DFT results

formula	space group	functional	elastic-constant Debye temperature TD [K]	experiment
ordered CdSe₀.₂Te₀.₈	I4̄	GGA-PBEsol	163.4	-
BaAsP2	P-1	GGA-PBEsol	260.8	-
Cd3ZnS2Te2	R3m	r²SCAN	200.2	-
NbO₂	C2/m	HSE	491.1	NbO2 (low-temperature phase (distorted rutile), I41/a): Debye temperature = 596 K (from elastic constants)
Ga2NP	Pmn21	SOGGA11	448.4	-
AuVTi₂	P4/mmm	PET-OMat-S (machine-learned potential)	276.7	-
Ga₆NiEu	P4/mmm	HSE	300.2	-
B4NP2As	Pm	GFN1-xTB (tight binding)	790.9	-